1. HfZrTaS6, two-dimensional (2D) nanosheet, +1.2% in-plane biaxial strain: r2SCAN+rVV10 mean density of states in a window of roughly ±0.2 eV centred on EF 0.365 states/eV per atom
2. NbAl3 in Pm-3m: DFT-PBEsol ρ 4.628 g/cc, average distance from each atom to its closest neighbor 2.804 Å, lattice parameter a 3.966 Å, average nearest-neighbor distance at the 12-coordinate Al site 2.804 Å [expt.: NbAl3 (I4/mmm): density = 4.54 g/cm³]
3. digallium tetrabromide in C2/m, No. 12, P = 3 GPa: rev-vdW-DF2 V/N 27.8 Å³/atom
4. DyHO2 in P2_1/m, No. 11, using the SmHO2 cell parameters: DFT-PBEsol maximum local spin moment 4.848 μB [expt.: unstrained DyHO2 (monoclinic, P21/m): ordered moment = 9.4 μB (for Dy, 4.2 K)]
5. V2TaGe6 in C222, No. 21: DFT (r2SCAN) E_form -0.14 eV per atom
6. Nb3MoN4 in P-6m2, No. 187, (0001) plane strained biaxially by +1.5%: DFT (r2SCAN) V/N 10.7 Å³/atom
7. VO2 in Pa-3, on the lattice of SnO2: DFT (r2SCAN) average distance from each atom to its closest neighbor 2.087 Å, average nearest-neighbor distance at the 6-coordinate V site 2.087 Å
8. Hf4TiAl3 in Fmmm, +4.5% biaxial strain in the (001) plane: DFT-PBEsol mean density of states in a window of roughly ±0.2 eV centred on EF 0.958 states/eV per atom, E(ε) − E(0) 38.05 meV per atom, half-trace of the in-plane stress tensor (compression negative) 7.653 GPa
9. monoclinic hafnium(IV) oxide in P2_1/c, No. 14, (001) plane strained biaxially by -1.5%: PET-OMAD-S (machine-learned potential) E(ε) − E(0) 6.863 meV per atom, half-trace of the in-plane stress tensor (compression negative) -6.317 GPa
10. Y3NiAg2 in P4/mmm, No. 123: HSEsol calculated E_gap 0.00 eV
11. Zn2SSe in R3m, at 1.5 GPa: PBEsol+D3 directionally averaged hole effective mass (harmonic mean) 0.297 m0
12. TiAg3 in I4/mmm, No. 139: DFT (r2SCAN) magnetic moment per atom 0.26 μB per atom